DFT results

When CuFeBr$_{2}$I$_{2}$ (space group P1, No. 1) (-1% biaxial strain in the (010) plane) is calculated with HSE06 (remark: doubtful), the conduction-band effective mass is 6.73 m_0. When NbMo$_{3}$S$_{2}$Se$_{6}$ (space group P-6m2, No. 187) is calculated with LDA (remark: doubtful: it includes the strain energy of another functional's geometry), the enthalpy of formation is -0.84 eV per atom. We ran r2SCAN+rVV10 on Zr2InB (space group R-3m) and found that its enthalpy of formation is -0.54 eV per atom. We ran PBEsol+SOC on PtNi$_{4}$ (space group I4/m, No. 87) (+1.6% biaxial strain in the (001) plane) and found that its net spin moment is 0.55 μB per atom. When Ag$_{2}$AsOF$_{5}$ (space group Imm2, No. 44) (-2% biaxial strain in the (001) plane) is calculated with DD-RSH-CAM, the optical reflectivity at a wavelength of 589 nm is 2.985 %, the refractive index at a wavelength of 589 nm is 1.418, the Im(ñ) at 589 nm is 0.000, the refractive index at a wavelength of 193 nm is 1.524 and the Im(ñ) at 193 nm is 0.004. We ran PET-OMat-S (machine-learned potential) on PtIr$_{2}$NiGe$_{4}$ (space group Pm, No. 6) and found that its bulk modulus is 148 GPa. When Cs2UO4 (space group Cmmm) is calculated with SG4, the volume per atom is 26.3 Å3/atom. When Pb$_{4}$Sn$_{3}$S$_{6}$Se (space group Cm, No. 8) (-1% uniaxial strain along [010]) is calculated with HSE06, the unit-cell edge length b is 4.145 angstrom, the crystal density is 6.550 g/cc and the mean NN distance is 2.797 angstrom. We ran HSE06 on LaKSeTe (space group R3m, No. 160) and found that its volume per atom is 35.7 Å3/atom. When LiGaSe2 (space group P-4m2) is calculated with PBEsol, the enthalpy of formation is -0.86 eV per atom. When GaIn$_{5}$As$_{3}$Sb$_{3}$ (space group Pmm2, No. 25) (+2.4% uniaxial strain along [100]) is calculated with HSE06, the theoretical direct gap E$_{g}$,dir is 0.236 eV. When TaRh (space group Cmmm, No. 65) is calculated with r2SCAN, the volume per atom is 15.8 Å3/atom. When Pd$_{2}$Au$_{3}$AgIn$_{3}$ (space group P-62m, No. 189) (at 5 GPa) is calculated with r2SCAN (remark: doubtful), the density of states within about 0.2 eV of the Fermi energy is 0.291 states/eV per atom. When RbNa$_{2}$Cu$_{3}$P$_{2}$ (space group R-3m, No. 166) is calculated with PET-OMAD-S (machine-learned potential), the arithmetic mean of the Voigt and Reuss shear moduli is 23.73 GPa, the isotropic Young's modulus in the Voigt–Reuss–Hill (VRH) scheme is 58.58 GPa, the c$_{11}$ is 66.05 GPa, the c$_{12}$ is 20.84 GPa, the c$_{13}$ is 25.63 GPa and the c$_{33}$ is 54.67 GPa. When UPtGa (space group P-62m) is calculated with GAM, the net spin moment is 0.93 μB per atom. In the lab, it shows a saturation moment per atom of 0.4 μB (Fe2P type, polycrystal, 4.2 K, spontaneous moment). We ran PBEsol on CsCuSe (space group P6$_{3}$/mmc, No. 194) and found that its enthalpy of formation is -0.65 eV per atom.